Calculated properties

| formula | symmetry | case | functional | E_vac − E_VBM [eV] |
|---|---|---|---|---|
| NaNbO3 | R3c | (11-20) surface, 8.1 Å film | DFT-LDA | 7.49 |
| arsenious sulfide (As2S3) | P21/c | isolated sheet, 2 ML | r2SCAN+rVV10 | 5.95 |